W2SeTe3 (P-6m2), neutral Se-site vacancy (V_Se), 48-atom supercell, elemental reference states by rVV10 → formation energy 3.63 eV
Ag4LaMg2Ca (R-3m), neutral La-site vacancy (V_La), 32-atom supercell, elemental reference states by r2SCAN+D3(BJ)+SOC (remark: doubtful: it includes the strain energy of another functional's geometry) → formation energy 1.80 eV
AlCu2Ag (P4mm), neutral Cu-site vacancy (V_Cu) (8-fold site), 32-atom supercell, elemental reference states by r²SCAN → formation energy 0.81 eV
Na3B20 (Cmmm), neutral B-site vacancy (V_B) (site 2 of 6), 46-atom supercell, B-rich conditions by r²SCAN → formation energy 3.86 eV
InZnSc (P63mc), neutral Zn self-interstitial (Zn_i), 36-atom supercell, elemental reference states by HSE (remark: doubtful: it includes the strain energy of another functional's geometry) → formation energy 1.28 eV
CoRuSrAs2 (I-4m2), neutral Sr-site vacancy (V_Sr), 25-atom supercell, elemental reference states by GGA-PBEsol → formation energy 2.63 eV
CaBi (P4/mmm), neutral C interstitial, 32-atom cell, Bi-rich by GGA-PBEsol → formation energy 2.61 eV
ZnMgO2 (P3m1), neutral He interstitial (He_i), 36-atom supercell, elemental reference states by MACE-MPA-0 (machine-learned potential) → formation energy 0.51 eV
HgZn2SeTe2 (P3m1), neutral Hg vacancy (next to 4 Te), 36-atom cell, from the pure elements by GGA-PBEsol → formation energy 1.00 eV
MnTaTe2, neutral Te-site vacancy (V_Te) (4-fold site) in a sheet, 32-atom supercell, elemental reference states by HSE (remark: doubtful: it includes the strain energy of another functional's geometry) → formation energy 1.94 eV
Al4Ga3ZnBa2 (P-4m2), neutral Al-site vacancy (V_Al) (site 2 of 3), 30-atom supercell, elemental reference states by HSE (remark: doubtful: it includes the strain energy of another functional's geometry) → formation energy 1.09 eV
AlGa7As2Sb6 (Cm), neutral O interstitial (O_i), 32-atom supercell, elemental reference states by r2SCAN+D4 → formation energy -2.04 eV